{"formula": "monoclinic HfO2", "sg": "P21/c", "case": "Nb on Hf's site next to Sr on Hf's site, charge 0, spin 1/2, about C1 symmetry", "xc": "DD-PBE0 on HSE06 geometries", "remark": "this charge is never the stable one", "sum of Hf atomic spin populations [electrons]": -0.03, "sum of Nb atomic spin populations [electrons]": 0.00, "sum of O atomic spin populations [electrons]": 1.01, "sum of Sr atomic spin populations [electrons]": 0.02}